Calculated properties

Mg2CdZnS4 in Amm2 was studied in r²SCAN, where its mean electron effective mass equals 0.23 electron masses.

In5AlAs6 in P-4m2 was studied in TASK, where its mean electron effective mass equals 0.06 electron masses.

Within r²SCAN, Cs2CaCdSb2 in P-4m2 is found to have a mean electron effective mass of 0.17 electron masses.

Within BLYP, SrYNO in P4/mmm is found to have a mean electron effective mass of 0.27 electron masses.

ordered SnSe1.25S0.75 in Cm was studied in GGA-PBEsol (remark: doubtful: the gap is so narrow that the bands may be inverted), where its mean electron effective mass equals 0.32 electron masses.

Within GAM, Sc2InGa3N6 in P-3m1 is found to have a mean electron effective mass of 0.36 electron masses.

Within rVV10, Hg2SbPO4I2 in Pm is found to have a mean electron effective mass of 0.78 electron masses.

SrLa2SnO6 in R-3 was studied in GGA-PBEsol, where its mean electron effective mass equals 0.49 electron masses.

Within r²SCAN, Al2NP in P-4m2 is found to have a mean electron effective mass of 0.34 electron masses.

AsCl2Br in P1 was studied in rVV10 (remark: doubtful: it relaxed to a cell whose proportions differ from the given one's by over 8%), where its mean electron effective mass equals 0.46 electron masses.

Within LDA (VWN), cubic perovskite CsHgF3 (-2.4% biaxial strain parallel to (111)) is found to have a mean electron effective mass of 0.31 electron masses.

BaSr5SO3Te2 in Cm was studied in GAM (remark: doubtful), where its mean electron effective mass equals 0.82 electron masses.

Mg3O2Se in Cc was studied in r²SCAN, where its mean electron effective mass equals 0.26 electron masses.

PbMgSnS3 in Imm2 was studied in mBEEF, where its mean electron effective mass equals 0.30 electron masses.

Within GLLB-SC, B4P2AsSb in Amm2 (remark: doubtful) is found to have a mean electron effective mass of 0.31 electron masses.

Within r2SCAN+D3(BJ), I8Br3Cl in P1 is found to have a mean electron effective mass of 0.80 electron masses.